Relaxed structures from a DFT study of Sc on Ga's site next to interstitial F in GaN (P63mc)

They can include metastable forms and reference structures, such as a clean host or a free molecule. Learned potentials proposed many of the starting structures, and made any amorphous part.

A periodic cell (FGa77N78Sc, charge -1), relaxed in HSE06:
157
Lattice="11.1469 -2.7582 5.178 -1.5924 -8.2745 10.356 6.3697 -5.5163 -10.356" pbc="T T T"
N 7.978 -6.425 -8.426
Ga 6.386 -7.348 -7.789
N 6.441 -7.318 -5.873
N 9.575 -7.354 -5.814
N 12.739 -7.355 -5.817
N 4.794 -4.57 -5.813
Ga 6.387 -9.193 -5.173
Ga 9.565 -9.194 -5.174
Ga 4.792 -6.426 -5.172
Ga 7.981 -6.426 -5.19
Ga 11.152 -6.434 -5.174
N 12.723 -9.179 -3.258
N 15.94 -9.184 -3.255
N 6.458 -9.243 -3.159
N 9.576 -9.196 -3.221
N 7.964 -6.436 -3.23
N 11.143 -6.431 -3.223
N 4.78 -6.337 -3.159
N 3.178 -3.659 -3.224
N 6.378 -3.659 -3.221
Ga 4.781 -10.101 -2.58
Ga 8.006 -10.137 -2.557
Ga 11.159 -10.114 -2.59
Ga 14.328 -10.07 -2.629
Ga 6.359 -7.362 -2.597
Ga 9.55 -7.358 -2.591
Ga 12.732 -7.353 -2.585
Ga 15.929 -7.36 -2.58
Ga 7.956 -4.601 -2.591
Ga 4.778 -4.549 -2.557
N 14.28 -9.95 -0.733
N 6.359 -12.867 -0.644
N 4.78 -10.117 -0.617
N 7.975 -10.123 -0.604
N 11.136 -10.116 -0.635
N 6.366 -7.356 -0.63
N 9.548 -7.356 -0.634
N 3.181 -7.35 -0.616
N 12.716 -7.314 -0.636
N 4.77 -4.583 -0.606
N 7.955 -4.603 -0.635
N 11.138 -4.589 -0.633
N 3.181 -1.838 -0.642
Ga 4.772 -11.951 0.001
Ga 7.948 -11.959 0.008
Ga 11.112 -11.964 0
Sc 14.355 -11.939 -0.041
Ga 6.372 -9.196 -0.004
Ga 9.556 -9.194 0.01
Ga 12.719 -9.153 -0.017
Ga 4.774 -6.434 -0.003
Ga 7.955 -6.441 -0.002
Ga 11.131 -6.421 0.002
Ga 14.338 -6.44 -0.001
Ga 3.176 -3.672 0.006
Ga 6.365 -3.685 0.011
Ga 9.544 -3.678 -0.001
Ga 1.595 -0.913 -0.013
F 15.905 -11.046 0.759
N 3.181 -9.198 1.949
N 12.739 -9.192 1.945
N 9.551 -14.713 1.952
N 4.776 -11.952 1.953
N 7.952 -11.954 1.957
N 11.118 -11.96 1.957
N 6.37 -9.192 1.955
N 9.558 -9.192 1.961
N 1.589 -6.435 1.955
N 4.776 -6.439 1.955
N 7.962 -6.437 1.953
N 11.143 -6.433 1.954
N 3.181 -3.675 1.955
N 6.368 -3.687 1.961
N 9.55 -3.677 1.952
N 14.242 -12.002 2.1
Ga 6.364 -12.872 2.592
Ga 9.537 -12.875 2.594
Ga 12.686 -12.901 2.639
Ga 4.775 -10.112 2.583
Ga 7.961 -10.114 2.582
Ga 11.156 -10.12 2.583
Ga 14.344 -10.114 2.599
Ga 3.182 -7.36 2.583
Ga 6.369 -7.354 2.588
Ga 9.554 -7.354 2.59
Ga 12.743 -7.356 2.581
Ga 1.591 -4.595 2.596
Ga 4.77 -4.602 2.584
Ga 7.963 -4.6 2.591
Ga 11.147 -4.592 2.58
Ga 3.182 -1.838 2.59
Ga 6.36 -1.849 2.59
N 14.328 -15.624 4.534
N 6.378 -12.855 4.543
N 9.549 -12.87 4.547
N 1.601 -10.12 4.541
N 4.784 -10.105 4.536
N 7.964 -10.112 4.531
N 11.154 -10.12 4.536
N 3.19 -7.36 4.536
N 6.375 -7.351 4.542
N 9.555 -7.354 4.542
N 12.741 -7.356 4.533
N 1.627 -4.603 4.541
N 4.781 -4.601 4.532
N 7.966 -4.598 4.542
N 11.151 -4.593 4.528
N 12.71 -12.891 4.589
Ga 12.735 -14.724 5.194
Ga 11.136 -11.953 5.194
Ga 14.322 -11.957 5.162
Ga 4.783 -11.942 5.182
Ga 7.962 -11.946 5.18
Ga 3.189 -9.195 5.174
Ga 6.374 -9.193 5.168
Ga 9.559 -9.204 5.157
Ga 12.738 -9.192 5.18
Ga 1.599 -6.436 5.176
Ga 4.775 -6.435 5.169
Ga 7.964 -6.435 5.188
Ga 11.154 -6.432 5.161
Ga 6.364 -3.677 5.161
Ga 9.562 -3.671 5.162
N 12.739 -14.721 7.142
N 7.958 -11.954 7.132
N 11.143 -11.959 7.142
N 3.19 -9.197 7.128
N 6.374 -9.199 7.116
N 9.557 -9.225 7.096
N 1.604 -6.451 7.131
N 4.77 -6.433 7.118
N 7.965 -6.435 7.149
N 11.162 -6.431 7.101
Ga 9.588 -7.387 7.725
Ga 9.548 -12.871 7.772
Ga 12.741 -12.878 7.766
Ga 1.59 -10.104 7.763
Ga 4.784 -10.108 7.769
Ga 7.963 -10.114 7.762
Ga 11.149 -10.119 7.769
Ga 3.187 -7.363 7.766
Ga 6.35 -7.366 7.754
Ga -0.002 -7.346 7.758
N 9.669 -7.484 9.62
N 11.174 -10.151 9.718
N 4.76 -10.136 9.721
N 7.951 -10.122 9.716
N 3.153 -7.363 9.719
N 6.255 -7.418 9.682
Ga 9.579 -9.235 10.336
Ga 11.157 -11.97 10.354
Ga 3.179 -9.199 10.354
Ga 6.344 -9.212 10.355
N 11.145 -11.948 12.306
N 6.35 -9.212 12.31
N 9.552 -9.194 12.298
Ga 7.959 -10.104 12.936

A periodic cell (FGa77N78Sc, charge -1), relaxed in DD-r2SCAN (18.4% exact exchange):
157
Lattice="11.0986 -2.7462 5.1569 -1.5855 -8.2385 10.3138 6.342 -5.4924 -10.3138" pbc="T T T"
N 7.945 -6.396 -8.392
Ga 6.361 -7.315 -7.757
N 6.417 -7.284 -5.851
N 9.536 -7.321 -5.79
N 12.685 -7.322 -5.793
N 4.775 -4.55 -5.788
Ga 9.525 -9.153 -5.152
Ga 7.949 -6.397 -5.168
Ga 11.106 -6.405 -5.152
Ga 6.36 -9.149 -5.149
Ga 4.774 -6.399 -5.148
N 9.536 -9.155 -3.207
N 12.669 -9.138 -3.245
N 15.873 -9.143 -3.242
N 7.93 -6.407 -3.216
N 11.096 -6.402 -3.209
N 3.165 -3.642 -3.211
N 6.352 -3.642 -3.207
N 6.432 -9.202 -3.144
N 4.761 -6.308 -3.145
Ga 4.762 -10.056 -2.568
Ga 11.112 -10.069 -2.579
Ga 14.267 -10.024 -2.619
Ga 6.333 -7.329 -2.585
Ga 9.51 -7.325 -2.579
Ga 12.678 -7.32 -2.574
Ga 15.861 -7.328 -2.567
Ga 7.923 -4.58 -2.579
Ga 7.973 -10.092 -2.545
Ga 4.758 -4.527 -2.545
N 14.22 -9.901 -0.732
N 6.332 -12.81 -0.642
N 4.761 -10.072 -0.614
N 7.942 -10.078 -0.601
N 11.089 -10.071 -0.632
N 3.168 -7.317 -0.613
N 6.34 -7.323 -0.626
N 9.508 -7.323 -0.631
N 12.662 -7.28 -0.632
N 4.75 -4.562 -0.602
N 7.922 -4.582 -0.631
N 11.09 -4.567 -0.629
N 3.168 -1.83 -0.639
Ga 4.752 -11.898 0.002
Ga 7.914 -11.906 0.009
Ga 11.063 -11.911 0.001
Sc 14.292 -11.888 -0.045
Ga 6.346 -9.155 -0.003
Ga 9.516 -9.153 0.011
Ga 12.664 -9.112 -0.015
Ga 4.755 -6.405 -0.002
Ga 7.921 -6.412 0
Ga 11.083 -6.392 0.003
Ga 14.278 -6.412 0
Ga 3.164 -3.655 0.007
Ga 6.339 -3.669 0.012
Ga 9.503 -3.661 0
Ga 1.589 -0.907 -0.012
F 15.841 -10.995 0.75
N 9.511 -14.648 1.945
N 4.756 -11.899 1.946
N 11.071 -11.907 1.949
N 3.168 -9.157 1.942
N 6.344 -9.151 1.947
N 12.685 -9.151 1.937
N 1.583 -6.406 1.947
N 4.756 -6.41 1.947
N 7.929 -6.408 1.946
N 11.096 -6.404 1.947
N 3.169 -3.658 1.948
N 9.51 -3.659 1.945
N 7.918 -11.901 1.95
N 9.518 -9.151 1.954
N 6.341 -3.67 1.954
N 14.183 -11.948 2.093
Ga 6.337 -12.815 2.582
Ga 9.497 -12.818 2.584
Ga 12.632 -12.844 2.63
Ga 4.756 -10.067 2.573
Ga 7.928 -10.069 2.572
Ga 11.109 -10.075 2.573
Ga 14.284 -10.069 2.59
Ga 3.169 -7.327 2.574
Ga 6.343 -7.322 2.579
Ga 9.513 -7.321 2.581
Ga 12.69 -7.322 2.572
Ga 1.585 -4.573 2.587
Ga 4.75 -4.581 2.575
Ga 7.93 -4.579 2.581
Ga 11.1 -4.571 2.571
Ga 3.17 -1.829 2.58
Ga 6.334 -1.84 2.58
N 14.267 -15.555 4.515
N 6.353 -12.798 4.525
N 9.509 -12.813 4.529
N 1.596 -10.076 4.523
N 4.764 -10.061 4.518
N 7.931 -10.067 4.513
N 11.107 -10.075 4.518
N 3.177 -7.327 4.518
N 6.349 -7.318 4.525
N 9.515 -7.321 4.525
N 12.687 -7.323 4.515
N 1.62 -4.581 4.524
N 4.762 -4.58 4.514
N 7.932 -4.577 4.525
N 11.104 -4.572 4.51
N 12.656 -12.834 4.571
Ga 14.261 -11.905 5.142
Ga 6.348 -9.153 5.147
Ga 9.519 -9.163 5.137
Ga 4.755 -6.406 5.148
Ga 11.107 -6.403 5.141
Ga 6.337 -3.66 5.14
Ga 9.522 -3.654 5.141
Ga 12.681 -14.659 5.174
Ga 4.764 -11.89 5.162
Ga 7.929 -11.893 5.16
Ga 11.089 -11.9 5.174
Ga 3.177 -9.155 5.154
Ga 12.684 -9.151 5.16
Ga 1.592 -6.406 5.156
Ga 7.931 -6.406 5.168
N 12.686 -14.657 7.114
N 7.925 -11.901 7.104
N 11.096 -11.906 7.114
N 3.178 -9.156 7.1
N 6.348 -9.158 7.087
N 9.517 -9.184 7.067
N 1.598 -6.422 7.102
N 4.75 -6.404 7.089
N 7.932 -6.406 7.122
N 11.115 -6.402 7.072
Ga 9.508 -12.814 7.741
Ga 12.687 -12.822 7.735
Ga 1.584 -10.059 7.732
Ga 4.765 -10.063 7.738
Ga 7.93 -10.069 7.731
Ga 11.102 -10.074 7.738
Ga 9.548 -7.354 7.693
Ga -0.001 -7.313 7.728
Ga 3.174 -7.33 7.736
Ga 6.322 -7.334 7.721
N 9.633 -7.453 9.58
N 6.223 -7.388 9.64
N 4.74 -10.092 9.682
N 7.917 -10.078 9.677
N 11.127 -10.107 9.679
N 3.139 -7.33 9.68
Ga 11.11 -11.918 10.313
Ga 3.167 -9.158 10.313
Ga 6.317 -9.173 10.314
Ga 9.539 -9.195 10.295
N 9.512 -9.153 12.248
N 11.098 -11.895 12.256
N 6.324 -9.171 12.26
Ga 7.926 -10.059 12.884

A periodic cell (FGa77N78Sc, charge -1), relaxed in r2SCAN:
157
Lattice="11.1433 -2.7573 5.1844 -1.5919 -8.2718 10.3687 6.3676 -5.5145 -10.3687" pbc="T T T"
N 7.977 -6.422 -8.438
Ga 6.387 -7.344 -7.797
N 6.442 -7.314 -5.883
N 9.574 -7.351 -5.822
N 12.736 -7.352 -5.825
N 4.794 -4.567 -5.82
Ga 6.387 -9.187 -5.177
Ga 9.564 -9.19 -5.178
Ga 4.793 -6.423 -5.176
Ga 7.981 -6.423 -5.195
Ga 11.15 -6.431 -5.178
N 12.721 -9.175 -3.263
N 15.937 -9.181 -3.259
N 6.459 -9.24 -3.162
N 9.574 -9.192 -3.225
N 7.962 -6.433 -3.234
N 11.141 -6.428 -3.227
N 4.78 -6.331 -3.163
N 3.178 -3.656 -3.229
N 6.378 -3.657 -3.225
Ga 4.781 -10.096 -2.582
Ga 8.006 -10.133 -2.557
Ga 11.157 -10.11 -2.592
Ga 14.325 -10.066 -2.631
Ga 6.359 -7.359 -2.598
Ga 9.548 -7.355 -2.592
Ga 15.925 -7.357 -2.581
Ga 12.73 -7.35 -2.586
Ga 7.955 -4.599 -2.592
Ga 4.777 -4.545 -2.557
N 14.278 -9.943 -0.736
N 6.358 -12.861 -0.646
N 4.78 -10.113 -0.619
N 7.974 -10.119 -0.605
N 11.134 -10.112 -0.637
N 6.366 -7.353 -0.631
N 9.547 -7.353 -0.635
N 3.181 -7.346 -0.618
N 12.713 -7.31 -0.636
N 4.769 -4.581 -0.606
N 7.954 -4.601 -0.636
N 11.135 -4.586 -0.634
N 3.181 -1.837 -0.643
Ga 7.946 -11.954 0.01
Ga 11.109 -11.959 0.002
Ga 4.771 -11.946 0.003
Sc 14.349 -11.937 -0.044
Ga 6.371 -9.192 -0.002
Ga 9.555 -9.19 0.012
Ga 12.716 -9.15 -0.015
Ga 4.774 -6.431 -0.001
Ga 7.953 -6.438 0
Ga 11.128 -6.418 0.004
Ga 14.335 -6.437 0.001
Ga 3.176 -3.67 0.008
Ga 6.364 -3.684 0.013
Ga 9.542 -3.676 0.001
Ga 1.596 -0.911 -0.012
F 15.905 -11.04 0.759
N 12.736 -9.188 1.946
N 9.55 -14.708 1.954
N 11.115 -11.955 1.958
N 4.775 -11.947 1.955
N 7.95 -11.949 1.96
N 3.181 -9.194 1.951
N 6.37 -9.188 1.956
N 9.557 -9.188 1.963
N 1.59 -6.432 1.957
N 4.775 -6.436 1.957
N 7.961 -6.434 1.955
N 11.14 -6.43 1.957
N 3.181 -3.673 1.957
N 6.367 -3.685 1.964
N 9.548 -3.674 1.954
N 14.238 -11.997 2.101
Ga 6.363 -12.866 2.597
Ga 9.535 -12.87 2.599
Ga 12.683 -12.896 2.644
Ga 4.775 -10.108 2.588
Ga 7.96 -10.11 2.587
Ga 11.154 -10.115 2.588
Ga 14.341 -10.11 2.603
Ga 3.182 -7.356 2.588
Ga 6.368 -7.351 2.593
Ga 9.552 -7.35 2.596
Ga 12.741 -7.352 2.586
Ga 1.591 -4.592 2.601
Ga 4.77 -4.6 2.589
Ga 7.962 -4.598 2.596
Ga 11.145 -4.589 2.585
Ga 3.183 -1.836 2.595
Ga 6.36 -1.847 2.595
N 14.325 -15.618 4.538
N 6.378 -12.849 4.548
N 1.602 -10.116 4.546
N 4.784 -10.101 4.541
N 7.963 -10.108 4.536
N 11.152 -10.116 4.541
N 3.19 -7.357 4.542
N 9.553 -7.351 4.548
N 12.739 -7.353 4.538
N 6.374 -7.348 4.548
N 1.628 -4.6 4.546
N 4.781 -4.598 4.537
N 7.965 -4.596 4.548
N 11.149 -4.59 4.533
N 9.548 -12.865 4.552
N 12.707 -12.886 4.595
Ga 12.732 -14.718 5.203
Ga 14.318 -11.953 5.171
Ga 4.783 -11.937 5.191
Ga 7.961 -11.941 5.188
Ga 11.133 -11.948 5.203
Ga 3.189 -9.192 5.182
Ga 6.373 -9.189 5.176
Ga 9.558 -9.2 5.165
Ga 12.736 -9.188 5.188
Ga 1.599 -6.433 5.185
Ga 4.775 -6.432 5.177
Ga 7.963 -6.432 5.197
Ga 11.152 -6.429 5.17
Ga 6.363 -3.675 5.169
Ga 9.56 -3.669 5.17
N 7.957 -11.95 7.14
N 3.191 -9.193 7.137
N 6.374 -9.195 7.124
N 9.556 -9.221 7.104
N 1.605 -6.448 7.139
N 4.77 -6.43 7.126
N 11.16 -6.428 7.109
N 12.737 -14.716 7.151
N 11.141 -11.954 7.151
N 7.964 -6.432 7.158
Ga 9.586 -7.383 7.736
Ga 9.546 -12.866 7.783
Ga 12.738 -12.873 7.777
Ga 1.59 -10.099 7.774
Ga 4.785 -10.103 7.781
Ga 7.962 -10.11 7.773
Ga 11.146 -10.115 7.78
Ga 3.187 -7.359 7.778
Ga 6.348 -7.363 7.765
Ga -0.001 -7.342 7.77
N 9.67 -7.481 9.631
N 4.759 -10.133 9.732
N 7.949 -10.118 9.728
N 11.172 -10.146 9.729
N 3.152 -7.36 9.73
N 6.248 -7.418 9.691
Ga 11.154 -11.965 10.369
Ga 3.18 -9.195 10.369
Ga 6.342 -9.209 10.369
Ga 9.577 -9.231 10.351
N 11.142 -11.942 12.321
N 6.349 -9.208 12.324
N 9.55 -9.189 12.312
Ga 7.958 -10.099 12.953
